Computed values

ordered AlSe0.5S0.5 (Pmn21, orthorhombic), +0.5% [001] uniaxial strain by PBE -> static dielectric constant 9.2
ordered Sc0.8In0.2N (R-3m, rhombohedral), ε_biax = +1.6% in the (0001) plane by PBE -> lattice constant a 3.283 Å, lattice constant c 38.99 Å, density 4.994 g/cm³, mean distance to the nearest neighbour 2.287 Å, shortest distance from In to its first shell of neighbours 2.346 Å, longest distance from In to its first shell of neighbours 2.346 Å
tetragonal chromium monoboride, -1% [100] uniaxial strain by PBEsol (remark: doubtful) -> mean transverse strain 0.235 %
NbO5Ta (Pmc21, orthorhombic) by PBEsol -> longest distance from Ta to its first shell of neighbours 2.049 Å
CHf2O (R-3m, rhombohedral) by LDA (VWN) -> density of states within about 0.2 eV of the Fermi level 0.268 states/eV per atom, mean Fermi velocity 7.204 10⁵ m/s
wurtzite boron nitride, +3% [0001] uniaxial strain by HSE06@PBE -> calculated band gap 6.50 eV [expt.: unstrained BN (hexagonal, P63/mmc): band gap = 5.95 eV (single crystal, direct, estimated from experiment)]
ordered MoGe0.5Si1.5 (Aem2, orthorhombic) by LDA -> formation energy -0.48 eV/atom
Ca6SnSr (P4/mmm, tetragonal) by SevenNet-0 (machine-learned potential) -> lowest optical phonon at the zone centre (negative if imaginary) 35.37 cm⁻¹
Pb4Se5Zn (I4/mmm, tetragonal) by PET-OMat-S (machine-learned potential) -> volume 28.7 Å³/atom
CHfNZr (P4/mmm, tetragonal) by PBEsol -> formation energy -1.49 eV/atom
rutile stannic oxide, (110) in-plane biaxial strain of +2.4%, no out-of-plane cell relaxation by PET-MAD-S 1.6 (machine-learned potential) -> energy relative to the unstrained cell 22.34 meV/atom, mean in-plane stress, positive in tension 11.71 GPa
geikielite (magnesium metatitanate) (R-3, rhombohedral) by mBJ (remark: doubtful) -> hole mass (harmonic mean over directions) 3.064 m_e